DFT results

crystal  space group  system  theory  result
Ti2In  I4/mmm  -  DFT-r2SCAN  magnetization M 0.00 μB per atom
Hg2Cd2ZnSe5  I-4m2  -  HSEsol  ΔHf -0.58 eV/atom
Bi2ScS4Br  Pnma  -  r²SCAN+rVV10  mass per unit volume 5.46 g/cm³; energy above the convex hull of competing phases 44 meV atom⁻¹; cohesion energy 3.92 eV/atom
La3In5O12  Ia-3d  -  DFT-r2SCAN  mass per unit volume 6.58 g/cm³; energy above the convex hull of competing phases 46 meV atom⁻¹; cohesion energy 5.41 eV/atom
La2ZnO4  Pnma  -  DFT-HSE06  calculated minimum direct energy gap 4.40 eV; mass per unit volume 5.60 g/cm³; energy above the convex hull of competing phases 36 meV atom⁻¹
(3 0 1)-oriented CuAl2-type Ta2Ni surface  I4/mcm  spin polarisation off  DFT-r2SCAN  work function φ 4.03 eV
BaIn2As2  P2/m  temperature: 300, bands: hse06, carriers: electrons, doping: 18  r²SCAN's bands fitted to HSE06's (with spin-orbit coupling)  HSE06+SOC band gap of the bands used 0.61 eV
HfGaGe  Cmcm  -  r²SCAN, with independent particles  k_film(193 nm) 2.72; n_film(193 nm) 1.47; thickness giving an optical density (OD) of 3 at a wavelength of 193 nm 40 nm